r2SCAN run on Li3Cu2O4 (C2/m), neutral lithium vacancy, site 4i at 0.36 0 0.63, Li-rich (remark: Another defect let the crystal relax to a form that is 2 meV per atom lower, so the crystal may be unstable, though in a metal so small a gain may come from the sampling of k-points) finished: E_f = 2.95 eV
r2SCAN run on Sr2Pd4CuSb3 (P-4m2), neutral palladium vacancy, site 2g at 0 0.5 0.62, Pd-rich finished: E_f = 1.06 eV
r2SCAN run on Ti3TaC4 (Cmmm), neutral titanium vacancy, site 4f at 0.25 0.25 0.5, Ti-rich finished: E_f = 7.44 eV
r2SCAN run on TlPd2Se3 (P-3m1), neutral Se vacancy, Se-rich finished: E_f = 1.99 eV
r2SCAN+rVV10 run on Ge4SeS3 (P-1), neutral sulfur vacancy, site 2i at 0.19 0.21 0.66, S-rich finished: E_f = 2.48 eV
r2SCAN run on Zr2CS MAX phase, neutral zirconium vacancy, Zr-rich finished: E_f = 4.39 eV
r2SCAN+rVV10 run on SrSe3 (P-42_1m), neutral selenium vacancy, site 4e at 0.2 0.7 0.49, Se-rich finished: E_f = 0.91 eV
r2SCAN run on SrNb4O11 (P6_322), neutral strontium vacancy, Sr-rich finished: E_f = 10.70 eV
r2SCAN run on La2Au4Ga3Al (P-4m2), neutral gallium vacancy, site 2g at 0 0.5 0.87, Ga-rich finished: E_f = 1.63 eV
r2SCAN+rVV10 run on Bi3SbSe6 (P21/m), neutral Bi vacancy, site 2e at 0.05 0.25 0.34, Bi-rich finished: E_f = 2.48 eV
r2SCAN+U run on MnSiO3 clinopyroxene, neutral manganese vacancy, site 4e at 0.25 0.01 0.48, Mn-rich finished: E_f = 4.01 eV
r2SCAN run on MgCoGe (P4/nmm), neutral cobalt vacancy, Co-rich finished: E_f = 0.73 eV
r2SCAN run on rocksalt YS (Fm-3m), neutral sulfur vacancy, S-rich finished: E_f = 4.55 eV
r2SCAN run on Sr2IrO4 (I41/acd), neutral O vacancy, site 16f at 0.2 0.45 0.12, O-rich finished: E_f = 3.19 eV
r2SCAN run on La3CuSnS7 (P6_3), neutral copper vacancy, Cu-rich finished: E_f = 1.66 eV
r2SCAN run on Ta4AlC3 MAX phase, neutral carbon vacancy, site 2a at 0 0 0, C-rich finished: E_f = 0.62 eV